Sn2Ge4SiC (Fmm2); HSE06; bulk elastic modulus 81 GPa